Computed values

| compound | symmetry | system | functional | remark | result |
|---|---|---|---|---|---|
| tungsten molybdenum silicide (WMoSi4) | C2/m | (100) facet, 3.9 Å thick film | DFT-PBEsol | - | work function 4.45 eV |
| potassium lanthanum titanium oxide (KLaTi2O6) | I-42m | - | DFT-PBE | doubtful | mean electron effective mass 1.07 electron masses |
| defect stannite Ga2S4Zn | - | (101) facet, 14.0 Å thick film | DFT-PBEsol | - | ionization potential 6.28 eV |
| barium calcium titanium oxide (BaCa3Ti4O12) | Im-3m | - | rigid-ion Morse (force field) | - | volume 11.8 Å³ per atom |